SrCaSi (Pnma, no. 62), temperature: 900, doping: 20
functional: a constant relaxation time in r2SCAN with spin-orbit coupling
Seebeck coefficient with 10²⁰ electrons per cm³ at 900 K from the bands alone: -182 μV/K
Seebeck coefficient with 10²⁰ holes per cm³ at 900 K from the bands alone: 336 μV/K

orthorhombic BaGe2, temperature: 900, doping: 20
functional: a constant relaxation time in r2SCAN
Seebeck coefficient with 10²⁰ electrons per cm³ at 900 K from the bands alone: -332 μV/K
Seebeck coefficient with 10²⁰ holes per cm³ at 900 K from the bands alone: 269 μV/K